## Pt₂PdNiSi₄ (space group #6)
DFT (PBEsol) results
cell volume per atom: 14 Å³ per atom

## Ca₂GeS₄ (space group #11), uniaxial [001] strain of -1.2%
DFT (PBEsol) results
energy relative to the unstrained structure: 0.801 meV/atom
uniaxial stress σ (positive in tension): -0.857 GPa

## TiMnFePt (space group Pmmm)
PBEsol+DMFT results
largest local d moment surviving at long times in the paramagnet: 3.143 Bohr magnetons
maximum short-time (τ = 0) d-shell moment: 3.394 Bohr magnetons

## Ta₄Ni (space group #87), lattice parameters set to Ta₄Rh values
DFT (r2SCAN) results
mean distance to the closest neighbouring atom: 2.775 Å
mean bond length between the Ni site and its 8 nearest neighbours: 2.775 Å

## Sr2CN2H2 (space group P-3m1)
PET-OMat-S (machine-learned potential) results
K0: 44 GPa

## CaMnF₆ (space group #12)
DFT (r2SCAN) results
computed Eg: 3.4 eV

## Ca₃CuN₂O (space group #123), uniaxial [001] strain of +1%
hybrid DFT (HSE06) results
cell volume per atom: 15 Å³ per atom

## C₁₄H₁₄N₄O₆ (space group #2), under 3 GPa pressure
TPSSh results
computed minimum direct band gap: 3.054 eV